Crystal & Space group & Functional & Theoretical smallest valence-to-conduction band gap at the same k-point [eV] \\
\hline
rhombohedral PbSnTe2 & R3m & optB88-vdW & 1.043 \\